Relaxed structures from a DFT study of a neutral Mg atom on Ga's site in clean GaAs(001)-β2(2×4)

They can include metastable forms and reference structures, such as a clean host or a free molecule. Learned potentials proposed many of the starting structures, and made any amorphous part.

A slab (As88Ga75H24Mg, net moment 1 μB), relaxed in r2SCAN+rVV10 with the first 56 atoms held:
188
Lattice="15.9741 0 0 0 15.9741 0 0 0 27.5" pbc="T T F"
H 0.833 0 6
H 3.16 0 6
H 7.154 0 6
H 8.82 0 6
H 11.147 0 6
H 15.141 0 6
H 3.16 3.994 6
H 4.827 3.994 6
H 7.154 3.994 6
H 11.147 3.994 6
H 12.814 3.994 6
H 15.141 3.994 6
H 0.833 7.987 6
H 3.16 7.987 6
H 7.154 7.987 6
H 8.82 7.987 6
H 11.147 7.987 6
H 15.141 7.987 6
H 3.16 11.981 6
H 4.827 11.981 6
H 7.154 11.981 6
H 11.147 11.981 6
H 12.814 11.981 6
H 15.141 11.981 6
As 1.997 0 6.994
As 5.99 0 6.994
As 9.984 0 6.994
As 13.977 0 6.994
As 1.997 3.994 6.994
As 5.99 3.994 6.994
As 9.984 3.994 6.994
As 13.977 3.994 6.994
As 1.997 7.987 6.994
As 5.99 7.987 6.994
As 9.984 7.987 6.994
As 13.977 7.987 6.994
As 1.997 11.981 6.994
As 5.99 11.981 6.994
As 9.984 11.981 6.994
As 13.977 11.981 6.994
Ga 1.997 1.997 8.406
Ga 5.99 1.997 8.406
Ga 9.984 1.997 8.406
Ga 13.977 1.997 8.406
Ga 1.997 5.99 8.406
Ga 5.99 5.99 8.406
Ga 9.984 5.99 8.406
Ga 13.977 5.99 8.406
Ga 1.997 9.984 8.406
Ga 5.99 9.984 8.406
Ga 9.984 9.984 8.406
Ga 13.977 9.984 8.406
Ga 1.997 13.977 8.406
Ga 5.99 13.977 8.406
Ga 9.984 13.977 8.406
Ga 13.977 13.977 8.406
As 11.99 1.942 9.804
As 0.027 2.004 9.805
As 4.006 1.964 9.828
As 8.013 2.025 9.829
As 0.021 5.974 9.812
As 4.015 6.028 9.809
As 8.004 5.966 9.809
As 11.999 6.029 9.813
As 4.007 9.944 9.83
As 0.026 10.015 9.807
As 8.014 10.003 9.83
As 11.992 9.954 9.809
As 0.02 13.962 9.81
As 4.014 14.017 9.808
As 8.003 13.952 9.809
As 11.998 14.017 9.81
Ga 0.067 3.979 11.225
Ga 4.018 4.01 11.202
Ga 12.038 3.974 11.167
Ga 0.024 8.004 11.222
Ga 8.049 7.968 11.234
Ga 0.078 11.99 11.238
Ga 4.025 11.995 11.192
Ga 12.029 11.989 11.183
Ga 0.035 15.97 11.234
Ga 8.041 15.963 11.223
Ga 8.093 4.009 11.262
Ga 4.068 7.97 11.289
Ga 12.088 7.998 11.278
Ga 8.088 11.992 11.253
Ga 4.075 15.965 11.281
Ga 12.076 15.968 11.287
As 14.025 3.96 12.532
As 2.046 4.038 12.641
As 6.043 3.998 12.592
As 10.09 4.036 12.645
As 2.058 12.011 12.64
As 6.043 11.981 12.59
As 10.08 12.009 12.644
As 14.029 12.023 12.594
As 6.071 0.001 12.678
As 2.038 7.945 12.661
As 10.053 7.943 12.664
As 6.071 7.981 12.678
As 14.06 8.027 12.658
As 2.047 15.948 12.658
As 10.041 15.947 12.659
As 14.055 15.949 12.706
Ga 2.07 2.025 14
Ga 6.05 2.035 14.049
Ga 10.027 2.022 14.003
Ga 14.033 2.052 14.002
Ga 2.072 9.993 13.997
Ga 6.051 10.014 14.045
Ga 10.027 9.99 14.001
Ga 14.035 10.04 13.997
Ga 6.052 13.943 14.043
Mg 14.034 5.935 14.116
Ga 6.051 5.954 14.054
Ga 14.037 13.935 14.104
Ga 1.986 13.961 14.132
Ga 10.115 13.959 14.135
Ga 1.98 5.971 14.177
Ga 10.121 5.966 14.181
As 0.093 2.061 15.377
As 4.049 2.053 15.44
As 8.05 2.061 15.443
As 12.003 2.05 15.382
As 0.095 10.021 15.372
As 4.05 10.032 15.436
As 8.05 10.04 15.438
As 12.006 10.007 15.377
As 4.061 5.936 15.462
As 8.041 5.927 15.464
As 4.049 13.925 15.453
As 8.053 13.917 15.455
As 12.108 13.948 15.614
As 15.968 13.944 15.611
As 0.055 5.947 15.694
As 12.049 5.947 15.697
Ga 4.036 0.007 16.749
Ga 8.063 0.006 16.743
Ga 12.278 0.128 16.835
Ga 15.796 0.132 16.824
Ga 4.035 7.991 16.757
Ga 8.061 7.99 16.751
Ga 15.813 8.097 16.847
Ga 12.255 8.089 16.859
Ga 12.17 3.88 17.018
Ga 15.898 3.882 17.02
Ga 4.102 3.99 16.975
Ga 7.998 3.99 16.985
Ga 12.195 11.848 16.977
Ga 15.879 11.852 16.981
Ga 4.101 11.973 16.958
Ga 8.001 11.973 16.968
As 1.953 0.026 18.102
As 6.051 0.002 18.081
As 10.141 0.028 18.105
As 1.966 8.031 18.126
As 6.049 7.994 18.089
As 10.125 8.033 18.128
As 14.04 0.701 18.438
As 2.081 3.972 18.436
As 10.018 3.973 18.445
As 14.039 8.701 18.435
As 2.067 11.969 18.402
As 10.035 11.97 18.408
As 14.034 3.224 18.509
As 6.047 3.981 18.523
As 14.036 11.224 18.495
As 6.048 11.966 18.501
Ga 2.647 14.12 19.437
Ga 9.45 14.12 19.44
Ga 2.684 1.85 19.501
Ga 9.41 1.851 19.504
Ga 2.652 6.14 19.456
Ga 9.44 6.142 19.461
Ga 2.687 9.861 19.503
Ga 9.406 9.862 19.506
Ga 6.047 6.202 19.742
Ga 6.049 14.175 19.723
Ga 6.047 1.768 19.758
Ga 6.046 9.767 19.757
As 4.105 14.682 21.239
As 7.99 14.681 21.241
As 4.12 1.212 21.285
As 7.973 1.211 21.288
As 4.104 6.729 21.256
As 7.986 6.731 21.26
As 4.123 9.239 21.295
As 7.967 9.24 21.298

A slab (As88Ga75H24Mg, net moment 1 μB), relaxed in r2SCAN+rVV10 with the first 56 atoms held:
188
Lattice="15.9741 0 0 0 15.9741 0 0 0 27.5" pbc="T T F"
H 0.833 0 6
H 3.16 0 6
H 7.154 0 6
H 8.82 0 6
H 11.147 0 6
H 15.141 0 6
H 3.16 3.994 6
H 4.827 3.994 6
H 7.154 3.994 6
H 11.147 3.994 6
H 12.814 3.994 6
H 15.141 3.994 6
H 0.833 7.987 6
H 3.16 7.987 6
H 7.154 7.987 6
H 8.82 7.987 6
H 11.147 7.987 6
H 15.141 7.987 6
H 3.16 11.981 6
H 4.827 11.981 6
H 7.154 11.981 6
H 11.147 11.981 6
H 12.814 11.981 6
H 15.141 11.981 6
As 1.997 0 6.994
As 5.99 0 6.994
As 9.984 0 6.994
As 13.977 0 6.994
As 1.997 3.994 6.994
As 5.99 3.994 6.994
As 9.984 3.994 6.994
As 13.977 3.994 6.994
As 1.997 7.987 6.994
As 5.99 7.987 6.994
As 9.984 7.987 6.994
As 13.977 7.987 6.994
As 1.997 11.981 6.994
As 5.99 11.981 6.994
As 9.984 11.981 6.994
As 13.977 11.981 6.994
Ga 1.997 1.997 8.406
Ga 5.99 1.997 8.406
Ga 9.984 1.997 8.406
Ga 13.977 1.997 8.406
Ga 1.997 5.99 8.406
Ga 5.99 5.99 8.406
Ga 9.984 5.99 8.406
Ga 13.977 5.99 8.406
Ga 1.997 9.984 8.406
Ga 5.99 9.984 8.406
Ga 9.984 9.984 8.406
Ga 13.977 9.984 8.406
Ga 1.997 13.977 8.406
Ga 5.99 13.977 8.406
Ga 9.984 13.977 8.406
Ga 13.977 13.977 8.406
As 0.019 2.013 9.819
As 4.007 1.959 9.827
As 8.012 2.022 9.828
As 11.999 1.957 9.82
As 0.026 5.963 9.799
As 4.015 6.031 9.807
As 8.003 5.968 9.807
As 11.992 6.025 9.801
As 4.008 9.948 9.827
As 12 9.945 9.824
As 0.019 10.001 9.823
As 8.013 10.008 9.828
As 0.026 13.969 9.798
As 4.015 14.014 9.806
As 8.003 13.951 9.807
As 11.992 14.027 9.799
Ga 0.08 3.998 11.236
Ga 4.026 4.009 11.191
Ga 12.029 3.999 11.18
Ga 0.02 7.962 11.229
Ga 8.048 7.975 11.229
Ga 0.062 12.002 11.234
Ga 4.021 11.996 11.197
Ga 12.04 12.004 11.178
Ga 0.035 15.968 11.233
Ga 8.041 15.958 11.223
Ga 8.088 4.009 11.252
Ga 4.071 7.975 11.285
Ga 12.092 7.966 11.285
Ga 8.09 11.995 11.257
Ga 4.077 15.958 11.28
Ga 12.076 15.968 11.287
As 2.059 4.031 12.637
As 6.043 3.994 12.59
As 10.079 4.03 12.641
As 14.029 3.989 12.59
As 2.052 12.007 12.636
As 6.042 11.978 12.59
As 10.084 12.005 12.642
As 14.026 12.051 12.551
As 14.06 7.917 12.673
As 2.043 7.966 12.655
As 6.072 7.986 12.675
As 10.047 7.966 12.659
As 2.049 15.939 12.656
As 10.04 15.939 12.657
As 6.071 15.967 12.678
As 14.055 15.967 12.704
Ga 2.08 2.014 13.992
Ga 6.051 2.028 14.044
Ga 10.02 2.013 13.994
Ga 14.036 2.039 14.028
Ga 6.052 5.957 14.044
Ga 2.107 10.003 14.024
Ga 6.05 10.015 14.05
Ga 9.989 10.002 14.03
Ga 6.052 13.936 14.048
Ga 14.037 5.929 14.067
Ga 1.983 5.983 14.132
Ga 10.119 5.981 14.135
Mg 14.032 10.035 14.076
Ga 10.119 13.95 14.138
Ga 14.036 13.927 14.077
Ga 1.982 13.95 14.135
As 0.106 2.048 15.373
As 4.051 2.046 15.437
As 11.994 2.037 15.376
As 8.05 2.054 15.439
As 4.077 10.035 15.449
As 11.902 10.043 15.439
As 0.197 10.052 15.432
As 4.048 5.939 15.45
As 8.054 5.931 15.453
As 8.022 10.043 15.452
As 4.048 13.919 15.455
As 8.054 13.911 15.458
As 12.118 5.973 15.602
As 15.959 5.968 15.601
As 12.115 13.94 15.611
As 15.96 13.936 15.608
Ga 4.035 -0.001 16.749
Ga 8.064 -0.001 16.743
Ga 12.277 0.114 16.831
Ga 15.797 0.117 16.82
Ga 4.035 7.988 16.757
Ga 8.062 7.987 16.752
Ga 12.251 8.127 16.842
Ga 15.818 8.13 16.831
Ga 12.195 3.884 16.972
Ga 15.88 3.886 16.977
Ga 4.101 3.991 16.957
Ga 8.001 3.992 16.967
Ga 12.159 11.85 17.008
Ga 15.913 11.853 17.009
Ga 4.104 11.976 16.974
Ga 7.997 11.976 16.985
As 1.952 0.005 18.102
As 6.051 0.004 18.08
As 10.143 0.006 18.104
As 1.961 7.978 18.121
As 6.05 7.983 18.089
As 10.132 7.978 18.124
As 14.041 0.714 18.427
As 2.067 3.981 18.4
As 10.037 3.982 18.405
As 14.039 8.703 18.425
As 2.083 11.976 18.436
As 10.018 11.977 18.444
As 14.036 3.24 18.485
As 6.048 3.989 18.501
As 14.036 11.23 18.494
As 6.047 11.975 18.524
Ga 2.666 1.854 19.467
Ga 9.432 1.855 19.469
Ga 2.663 6.115 19.468
Ga 9.431 6.116 19.472
Ga 2.671 9.832 19.487
Ga 9.422 9.832 19.491
Ga 2.664 14.123 19.47
Ga 9.431 14.124 19.474
Ga 6.048 1.787 19.739
Ga 6.047 6.193 19.74
Ga 6.048 14.195 19.742
Ga 6.046 9.759 19.758
As 4.113 1.265 21.262
As 7.983 1.267 21.264
As 4.112 6.707 21.267
As 7.979 6.707 21.27
As 4.113 9.215 21.28
As 7.978 9.215 21.283
As 4.112 14.734 21.26
As 7.983 14.735 21.264

A slab (As88Ga75H24Mg, net moment 1 μB), relaxed in r2SCAN+rVV10 with the first 56 atoms held:
188
Lattice="15.9741 0 0 0 15.9741 0 0 0 27.5" pbc="T T F"
H 0.833 0 6
H 3.16 0 6
H 7.154 0 6
H 8.82 0 6
H 11.147 0 6
H 15.141 0 6
H 3.16 3.994 6
H 4.827 3.994 6
H 7.154 3.994 6
H 11.147 3.994 6
H 12.814 3.994 6
H 15.141 3.994 6
H 0.833 7.987 6
H 3.16 7.987 6
H 7.154 7.987 6
H 8.82 7.987 6
H 11.147 7.987 6
H 15.141 7.987 6
H 3.16 11.981 6
H 4.827 11.981 6
H 7.154 11.981 6
H 11.147 11.981 6
H 12.814 11.981 6
H 15.141 11.981 6
As 1.997 0 6.994
As 5.99 0 6.994
As 9.984 0 6.994
As 13.977 0 6.994
As 1.997 3.994 6.994
As 5.99 3.994 6.994
As 9.984 3.994 6.994
As 13.977 3.994 6.994
As 1.997 7.987 6.994
As 5.99 7.987 6.994
As 9.984 7.987 6.994
As 13.977 7.987 6.994
As 1.997 11.981 6.994
As 5.99 11.981 6.994
As 9.984 11.981 6.994
As 13.977 11.981 6.994
Ga 1.997 1.997 8.406
Ga 5.99 1.997 8.406
Ga 9.984 1.997 8.406
Ga 13.977 1.997 8.406
Ga 1.997 5.99 8.406
Ga 5.99 5.99 8.406
Ga 9.984 5.99 8.406
Ga 13.977 5.99 8.406
Ga 1.997 9.984 8.406
Ga 5.99 9.984 8.406
Ga 9.984 9.984 8.406
Ga 13.977 9.984 8.406
Ga 1.997 13.977 8.406
Ga 5.99 13.977 8.406
Ga 9.984 13.977 8.406
Ga 13.977 13.977 8.406
As 0.019 2.023 9.823
As 4.007 1.959 9.828
As 8.013 2.026 9.828
As 12.001 1.955 9.824
As 0.019 5.965 9.813
As 4.015 6.034 9.807
As 8.004 5.961 9.807
As 12 6.037 9.813
As 4.008 9.942 9.827
As 12.002 9.936 9.824
As 0.018 10.003 9.824
As 8.014 10.009 9.828
As 8.005 13.946 9.807
As 0.018 13.95 9.813
As 4.014 14.019 9.806
As 12.001 14.022 9.813
Ga 0.107 4.001 11.244
Ga 4.043 4.011 11.185
Ga 12.032 4.003 11.176
Ga 0.05 7.976 11.23
Ga 8.044 7.97 11.217
Ga 0.099 11.982 11.241
Ga 4.038 11.994 11.182
Ga 8.101 11.992 11.25
Ga 12.039 11.984 11.174
Ga 0.049 15.969 11.22
Ga 8.045 15.959 11.209
Ga 8.096 4.009 11.253
Ga 4.096 7.973 11.281
Ga 12.09 7.978 11.294
Ga 4.095 15.961 11.274
Ga 12.09 15.97 11.285
As 2.082 4.034 12.645
As 6.053 3.998 12.593
As 10.088 4.033 12.645
As 14.04 4.019 12.589
As 2.075 12.004 12.639
As 6.053 11.978 12.58
As 10.095 12.003 12.639
As 14.04 11.995 12.59
As 2.059 15.936 12.646
As 10.049 15.935 12.646
As 6.084 -0.001 12.675
As 2.063 7.955 12.655
As 6.084 7.979 12.683
As 10.046 7.954 12.655
As 14.071 7.963 12.714
As 14.071 15.963 12.708
Ga 2.12 2.009 13.976
Ga 6.065 2.031 14.041
Ga 10.011 2.008 13.976
Ga 14.051 2.06 14.026
Ga 2.107 9.995 14.003
Ga 6.065 10.019 14.038
Ga 10.024 9.994 14.002
Ga 14.051 10.03 14.035
Ga 6.065 13.938 14.028
Ga 14.053 5.93 14.114
Ga 2.038 5.981 14.141
Ga 6.065 5.952 14.058
Ga 10.095 5.98 14.141
Ga 10.119 13.949 14.121
Ga 14.053 13.927 14.092
Ga 2.012 13.95 14.121
As 0.137 2.045 15.362
As 4.068 2.046 15.44
As 11.994 2.031 15.365
As 8.063 2.056 15.439
As 0.122 10.032 15.375
As 4.076 10.023 15.439
As 8.055 10.033 15.437
As 12.008 10.017 15.376
As 4.066 13.912 15.442
As 8.066 13.902 15.441
As 4.077 5.942 15.485
As 8.055 5.932 15.484
As 0.022 5.981 15.611
As 12.11 5.986 15.611
As 0.009 13.928 15.597
As 12.123 13.933 15.597
Ga 4.066 15.964 16.727
Ga 8.066 15.964 16.715
Ga 12.227 0.099 16.817
Ga 15.88 0.104 16.807
Ga 4.114 8.003 16.79
Ga 8.019 8.003 16.779
Ga 12.273 8.124 16.872
Ga 15.836 8.129 16.861
Ga 0.146 3.908 16.963
Ga 11.986 3.906 16.954
Ga 4.168 3.976 16.981
Ga 7.967 3.976 16.989
Ga 12.205 11.85 16.983
Ga 15.903 11.854 16.992
Ga 4.135 11.964 16.952
Ga 8.001 11.964 16.96
As 1.991 0.013 18.104
As 10.136 0.012 18.1
As 14.052 3.119 18.135
As 2 8.019 18.101
As 10.128 8.018 18.098
As 6.069 15.898 18.063
As 6.07 7.893 18.166
As 14.057 0.691 18.367
As 2.088 11.969 18.38
As 10.05 11.969 18.382
As 6.065 3.933 18.54
As 2.151 4.018 18.468
As 9.987 4.018 18.47
As 14.058 8.703 18.453
As 14.052 11.228 18.499
As 6.066 11.925 18.508
Ga 2.668 14.097 19.438
Ga 9.465 14.097 19.439
Ga 2.699 1.85 19.489
Ga 9.436 1.85 19.488
Ga 2.676 9.863 19.495
Ga 9.459 9.863 19.495
Ga 2.675 6.212 19.555
Ga 9.46 6.212 19.556
Ga 6.068 1.727 19.667
Ga 6.068 14.121 19.716
Ga 6.068 9.71 19.761
Mg 6.068 6.131 20.075
As 4.163 1.206 21.246
As 7.973 1.206 21.247
As 4.126 14.676 21.228
As 8.009 14.676 21.23
As 4.096 9.312 21.313
As 8.041 9.313 21.315
As 3.897 6.832 21.461
As 8.239 6.833 21.463

A slab (As88Ga75H24Mg, net moment 1 μB), relaxed in r2SCAN+rVV10 with the first 56 atoms held:
188
Lattice="15.9741 0 0 0 15.9741 0 0 0 27.5" pbc="T T F"
H 0.833 0 6
H 3.16 0 6
H 7.154 0 6
H 8.82 0 6
H 11.147 0 6
H 15.141 0 6
H 3.16 3.994 6
H 4.827 3.994 6
H 7.154 3.994 6
H 11.147 3.994 6
H 12.814 3.994 6
H 15.141 3.994 6
H 0.833 7.987 6
H 3.16 7.987 6
H 7.154 7.987 6
H 8.82 7.987 6
H 11.147 7.987 6
H 15.141 7.987 6
H 3.16 11.981 6
H 4.827 11.981 6
H 7.154 11.981 6
H 11.147 11.981 6
H 12.814 11.981 6
H 15.141 11.981 6
As 1.997 0 6.994
As 5.99 0 6.994
As 9.984 0 6.994
As 13.977 0 6.994
As 1.997 3.994 6.994
As 5.99 3.994 6.994
As 9.984 3.994 6.994
As 13.977 3.994 6.994
As 1.997 7.987 6.994
As 5.99 7.987 6.994
As 9.984 7.987 6.994
As 13.977 7.987 6.994
As 1.997 11.981 6.994
As 5.99 11.981 6.994
As 9.984 11.981 6.994
As 13.977 11.981 6.994
Ga 1.997 1.997 8.406
Ga 5.99 1.997 8.406
Ga 9.984 1.997 8.406
Ga 13.977 1.997 8.406
Ga 1.997 5.99 8.406
Ga 5.99 5.99 8.406
Ga 9.984 5.99 8.406
Ga 13.977 5.99 8.406
Ga 1.997 9.984 8.406
Ga 5.99 9.984 8.406
Ga 9.984 9.984 8.406
Ga 13.977 9.984 8.406
Ga 1.997 13.977 8.406
Ga 5.99 13.977 8.406
Ga 9.984 13.977 8.406
Ga 13.977 13.977 8.406
As 12.008 1.947 9.808
As 0.018 2.021 9.822
As 4.007 1.963 9.827
As 8.004 2.012 9.814
As 0.019 5.972 9.811
As 4.014 6.027 9.808
As 8.002 5.969 9.807
As 12.001 6.03 9.813
As 4.007 9.941 9.827
As 0.018 9.995 9.822
As 8.004 10.017 9.812
As 12.008 9.952 9.808
As 0.019 13.958 9.811
As 4.015 14.016 9.807
As 8.004 13.957 9.808
As 12 14.019 9.81
Ga 4.032 4.009 11.201
Ga 8.096 3.991 11.242
Ga 12.005 3.979 11.175
Ga 0.026 7.975 11.245
Ga 8.052 7.994 11.212
Ga 0.079 11.982 11.238
Ga 4.032 11.991 11.189
Ga 8.087 11.994 11.249
Ga 12.026 11.987 11.179
Ga 0.037 15.971 11.232
Ga 8.044 15.963 11.225
Ga 0.068 4.003 11.251
Ga 4.082 7.969 11.288
Ga 12.052 7.999 11.279
Ga 4.083 15.963 11.279
Ga 12.072 15.969 11.286
As 2.057 4.032 12.64
As 6.049 4 12.59
As 10.073 3.996 12.603
As 14.013 4.026 12.6
As 10.031 8.002 12.611
As 2.063 12.009 12.633
As 6.046 11.976 12.59
As 10.08 12.028 12.641
As 14.027 11.993 12.591
As 6.074 0 12.679
As 2.047 7.949 12.658
As 6.079 7.971 12.676
As 14.04 7.954 12.708
As 2.052 15.947 12.652
As 10.043 15.939 12.662
As 14.055 15.962 12.701
Ga 2.084 2.019 13.998
Ga 6.063 2.038 14.046
Ga 10.023 2.025 13.976
Ga 14.028 2.055 14.033
Ga 2.083 9.996 13.996
Ga 6.061 10.003 14.04
Ga 10.024 9.999 13.969
Ga 14.027 10.02 14.03
Ga 6.058 13.94 14.04
Ga 6.051 5.949 14.075
Ga 14.034 13.927 14.093
Ga 1.996 13.959 14.123
Ga 10.11 13.963 14.13
Ga 14.041 5.937 14.155
Ga 1.991 5.971 14.151
Mg 10.177 5.987 14.194
As 0.103 2.047 15.372
As 4.058 2.051 15.437
As 8.057 2.064 15.445
As 11.996 2.057 15.388
As 0.103 10.033 15.369
As 4.057 10.028 15.432
As 8.058 10.023 15.436
As 11.995 9.997 15.385
As 4.055 13.921 15.448
As 4.042 5.932 15.459
As 8 5.902 15.495
As 8.053 13.911 15.457
As 0.015 5.955 15.627
As 12.107 13.947 15.6
As 15.972 13.942 15.589
As 12.212 5.957 15.75
Ga 4.044 0.003 16.743
Ga 8.064 0.007 16.736
Ga 8.036 7.96 16.745
Ga 12.281 0.122 16.826
Ga 15.803 0.113 16.815
Ga 4.041 7.986 16.752
Ga 15.795 8.12 16.843
Ga 12.332 8.108 16.898
Ga 12.253 3.865 17.042
Ga 15.882 3.861 17.006
Ga 4.107 3.988 16.972
Ga 7.965 3.998 16.995
Ga 12.198 11.853 16.969
Ga 15.886 11.868 16.975
Ga 4.108 11.969 16.953
Ga 8.001 11.958 16.961
As 1.957 0.012 18.088
As 6.052 0.005 18.08
As 10.147 0.017 18.096
As 1.955 8.002 18.1
As 6.038 8.008 18.103
As 10.144 7.997 18.093
As 14.052 0.647 18.438
As 2.07 3.975 18.41
As 10.037 3.978 18.411
As 2.069 11.963 18.387
As 10.04 11.96 18.397
As 14.072 3.165 18.541
As 6.031 3.971 18.546
As 14.075 8.761 18.482
As 14.047 11.281 18.498
As 6.049 11.966 18.501
Ga 9.447 6.129 19.448
Ga 2.644 14.11 19.434
Ga 9.451 14.111 19.433
Ga 2.663 1.846 19.482
Ga 9.426 1.858 19.477
Ga 2.643 6.13 19.455
Ga 2.658 9.843 19.481
Ga 9.424 9.831 19.468
Ga 6.035 6.203 19.74
Ga 6.045 14.178 19.718
Ga 6.032 1.765 19.767
Ga 6.027 9.774 19.767
As 7.985 6.725 21.242
As 4.096 14.681 21.235
As 7.991 14.69 21.229
As 4.095 1.212 21.276
As 7.982 1.222 21.264
As 4.088 6.729 21.255
As 4.086 9.238 21.285
As 7.977 9.233 21.266
